Simulation summary

Formula & System & Method & Remark & Result \\
\hline
ZrSSe/ZrS$_{2}$ heterobilayer (ZrSSe on top, ordered S-Zr-Se from the bottom) at the midpoint between the AbC AbC and AbC BcA stackings & sites lettered from the bottom, anions in capitals, strained to a common lattice & r²SCAN+rVV10 & not checked against measurements & total energy relative to the AbC AbC-stacked bilayer 23.51 meV per unit cell; perpendicular distance between facing atomic planes of neighbouring layers 3.149 Å; potential step (top vacuum minus bottom vacuum) -50.6 mV \\
ZrSSe/ZrSe$_{2}$ heterobilayer (ZrSSe on top, ordered S-Zr-Se from the bottom) at the midpoint between the AbC AbC and AbC BcA stackings & sites lettered from the bottom, anions in capitals, strained to a common lattice & optB86b-vdW & not checked against measurements; sensitive to the choice of valence shells & total energy relative to the AbC AbC-stacked bilayer 29.43 meV per unit cell; perpendicular distance between facing atomic planes of neighbouring layers 3.116 Å \\
HfSSe-over-HfSe$_{2}$ heterostructure (Se-Hf-S upward) with a top-layer displacement of 5/6 along the long cell diagonal relative to AbC CaB stacking & sites lettered from the bottom, anions in capitals, strained to a common lattice, AbC AbC is at 1/3 & r²SCAN+rVV10 & not checked against measurements & total energy relative to the AbC AbC-stacked bilayer 55.33 meV per unit cell; perpendicular distance between facing atomic planes of neighbouring layers 3.514 Å; potential step (top vacuum minus bottom vacuum) 70.5 mV \\